Calculations on neutral Sn_Zn in Ca2ZnSn (P4/mmm) (relative to the pure elements, supercell of 32 atoms) with MACE-MPA-0 (machine-learned potential) yield a formation energy E_f of -0.56 eV. With DFT (PBEsol), we obtain for a neutral In vacancy (site 5 of 6) in In6Ga2P3As5 (P1) (32-atom cell, from the pure elements) a formation energy E_f of 3.44 eV. Calculations on a neutral Cd vacancy (site 1 of 2) in CdZn2S3 (Cm) (36-atom cell, from the pure elements) with r²SCAN+D3(BJ) yield a formation energy E_f of 4.16 eV. Calculations on neutral C_i in Pt9Zn2Sn (P4/mmm) (relative to the pure elements, supercell of 24 atoms) with DFT (PBEsol) yield a formation energy E_f of 2.40 eV. With HSE06 hybrid DFT, we obtain for neutral V_Ge in AuGeAs2 (I-42d) (relative to the pure elements, supercell of 32 atoms) (remark: doubtful: it includes the strain energy of another functional's geometry) a formation energy E_f of 2.60 eV. Calculations on neutral S_i in TaW3S7Se (Cm) (relative to the pure elements, supercell of 24 atoms) with r2SCAN meta-GGA (remark: doubtful: it includes the strain energy of another functional's geometry) yield a formation energy E_f of 2.88 eV. Calculations on a neutral Ir-on-Zn antisite in Ir2ZnGa (Fm-3m) (32-atom cell, from the pure elements) with MS-B86bl (remark: doubtful: it includes the strain energy of another functional's geometry) yield a formation energy E_f of 1.75 eV. Calculations on a neutral Mn vacancy in MnPd3 (P63/mmc) (24-atom cell, Mn-rich) with DFT (PBEsol) yield a formation energy E_f of 2.14 eV.